First-principles data

LaTaN₂O (space group Fmmm, no. 69), uniaxial strain ε = +2% along [010] / r2SCAN / longest Ta–neighbour distance in the first coordination sphere: 2.098 Å / mean transverse normal strain: -0.451 %
MnCoNi₂B₂ (space group Fmm2, no. 42) / PBE / density: 7.834 g cm⁻³ / average nearest-neighbor distance: 2.133 Å / lattice parameter a: 4.201 Å / unit-cell parameter b: 7.256 Å / unit-cell edge length c: 7.034 Å / average nearest-neighbor distance at the 15-coordinate Mn site: 2.487 Å
WN (space group P63/mmc) / PBE / DOS near E_F (about ±0.2 eV): 0.316 states/eV per atom / total energy with respect to the P63mc structure: -1.68 meV atom⁻¹
CoSe (space group P63/mmc), +0.5% uniaxial strain along [0001] / PBEsol (remark: doubtful) / average Fermi velocity: 3.192 10⁵ m/s